DFT (PBEsol) predicts that NaLiV<sub>2</sub>O<sub>6</sub> (C2/c) (-1% biaxial strain parallel to (001)) has a total energy per atom referenced to zero strain of 0.765 meV/atom and a mean biaxial stress (tension positive) of -0.607 GPa.

DFT (r2SCAN) gives cubic Rb<sub>3</sub>Bi (+1.5% uniaxial deformation along [111], cell otherwise fixed) a total energy per atom referenced to zero strain of 0.819 meV/atom and a uniaxial tensile stress (negative in compression) of 0.375 GPa.

PET-OMat-S (machine-learned potential) predicts that Ta<sub>2</sub>W<sub>3</sub> (Fmmm) (-2% uniaxial strain parallel to [100]) has a total energy per atom referenced to zero strain of 6.017 meV/atom and a uniaxial tensile stress (negative in compression) of -5.742 GPa.

DFT (PBEsol) predicts that ordered Ge<sub>0.5</sub>Si<sub>0.5</sub>O<sub>2</sub> (P-42<sub>1</sub>m) (-1.2% biaxial strain parallel to (001)) has a total energy per atom referenced to zero strain of 3.869 meV/atom and a mean biaxial stress (tension positive) of -5.655 GPa.